diffusion of Bi along the fcc Cu Σ5 (210)[001] symmetric tilt GB / RPBE (remark: the same calculation in r2SCAN missed its lab check) / migration barrier of the pair of substitutional Bi and a vacancy on Cu sites (along [001]): 1.44 eV / migration barrier of the pair of substitutional Bi and a vacancy on Cu sites (along [1-20]): 1.64 eV